Calculated properties

Task: estimate the DFT (r2SCAN) result for Zr2Pt9Sb in P4/mmm.
Answer: closest Pt–Pt contact distance 2.82 Å, minimum zirconium–platinum bond distance d_min 2.82 Å and minimum platinum–antimony bond distance d_min 2.85 Å